Crystal; Symmetry; Method; Volume [Å³/atom]
SrCd6Zn3Ag; P-6m2, no. 187; PBEsol; 20.7
ZrPtGa; P-62m, no. 189; PET-OMAD-S (machine-learned potential); 17.2
Pd3AgO6; Cmmm, no. 65; PBEsol; 11.3
BaSrNi2O6; P-6m2, no. 187; HSE06; 12.6
MgAg2TiS4; I-4; HSE06; 22.9
Ti3Ru4Zn; R-3m, no. 166; r2SCAN; 14.1
NiAuSn4; P2_1/c, no. 14; PBEsol; 22.5
Ni2CuAl; Pmmm; PET-OMat-S (machine-learned potential); 11.6